First-principles data

formula	case	functional	remark	result
reaction Ir(Cp)* → Ir* + (Cp)* on Si-terminated IrSi(011) (axes b < a < c)	-	harmonic transition-state theory on r2SCAN+rVV10//rev-vdW-DF2	the same calculation in rev-vdW-DF2 missed its lab check on barriers; a much lower path may exist; DFT didn't follow the whole path	log10(k1/s⁻¹), forward step, T = 200 °C -10.8; log10(k1/s⁻¹), forward step, T = 300 °C -6.8; log10(k1/s⁻¹), forward step, T = 400 °C -4.1; log10 kb (s⁻¹ per site, unit coverages) at 300 °C 8.2
β-Si3N4(0001) surface with 6.0 NH2/nm² and 6.0 NH/nm²	reaction N-SiHCl2* + NH3 → N-SiHCl(NH2)* + HCl (co-reactant's ligand exchange; following N-H* + SiHCl3 → N-SiHCl2* + HCl; the grafted Si is bonded to one NH of the surface), surface cell area 1.50 nm²	RPBE//r2SCAN+rVV10	not checked against measurements	ΔE_ads before reaction (negative if bound) 0.26 eV; overall reaction energy, from separated reactants to separated products 0.52 eV; best-site reaction energy including product desorption, from separated reactants to separated products (best of the sites found) 0.46 eV; ΔE_rxn from the separated reactants to the adsorbed products, prior to desorption 0.36 eV; desorption energy E_des (gaseous product) 0.16 eV
thermal ALD of Rh on Rh(111) from Rh(acac)(cod), then H2	doses: 10 Pa for 2 s then 100 Pa for 10 s, with 5 s purges, acac: acetylacetonate, cod: 1,5-cyclooctadiene	a mean-field microkinetic model on optB88-vdW//rev-vdW-DF2 (worse than guessing on published processes)	this model missed its lab check; the model has no sink for the precursor's carbon, so any that stays limits growth; no growth of Rh, with solid C favoured; that may be false, as this functional puts deposition too far uphill	net growth per cycle (GPC) of Rh at 200 °C 0.00 atoms/nm²
NO adsorbed on Si-CH3-terminated a-SiO2 (4.1 Si-CH3 nm⁻²)	adsorbed as the whole molecule, 0.69 per square nanometre	r2SCAN+rVV10	not checked against measurements; one small patch, and a learned potential made the glass; at best metastable, as a reacted form is lower in r2SCAN+rVV10	E_slab+ads − E_slab − E_ads,free -0.24 eV
the reaction Al(N(CH3)2)3* → Al(N(CH3)2)2* + N(CH3)2* on Al-terminated Al3Ti(110)	-	RPBE//rev-vdW-DF2	this method puts whole depositions too far uphill	ΔE_rxn (species adsorbed separately) -0.58 eV
amorphous HfF4	reaction Hf* + 4 F* + 3 SiH4(g) → Hf vacancy + HfH3F(g) + 3 SiH3F(g) at a top Hf atom (originally bonded to 6 F), 1.39 nm² cell	r2SCAN+rVV10	this method missed its lab check on which materials etch; one site of one small amorphous model	total reaction energy per atom removed 6.52 eV
gaseous Ga(CF3)	name: (trifluoromethyl)gallium	PBE0-D3(BJ)//ωB97X-D3(BJ)	not checked against measurements	adiabatic ionization energy (AIE) 8.35 eV; electron affinity at the fixed neutral geometry 0.60 eV; EA (adiabatic) 0.67 eV; anion vertical detachment energy 0.73 eV
bare Ir(111)	C atom (in CH3; bonded to 3 H, and to 2 Ir of the surface; one of 2 alike) of reacted SiMe3(NHSiMe3) (split into C4H13NSi2 (on Ir) and 2 × CH3 (on Ir)), coverage 0.98 per nm²	r2SCAN ΔSCF on r2SCAN+rVV10 geometries	its lab check passed, but had no case like this; other products may be lower	EB(C 1s) (EF = 0, calibrated to one experimental line) 284.45 eV